We ran r²SCAN+rVV10 on RuC3O3Br2 (space group C2/m) and found that its formation energy per atom is -0.8 eV atom⁻¹.

We ran r²SCAN+rVV10 on cubic ZrO2 (111) on hexagonal Sc2O2S (0001) and found that its work of separation W_sep is 2.27 J/m2, its shortest distance across the interface is 2.10 Å and its interface dipole is 0.678 eV.

When cubic Xe (100) on orthorhombic Zn2SnO4 (001) [spinel (100)] is calculated with r²SCAN+rVV10, the shortest distance across the interface is 3.46 Å and the interface dipole is -0.415 eV.

We ran r²SCAN+rVV10 with HSE06 band edges on rutile IrO2 (110) on a hexagonal BN (0001) substrate (remark: this method failed a lab check: a barrier's change between two metals on one substrate) and found that its φBn is 4.47 eV and its φBp is 1.05 eV.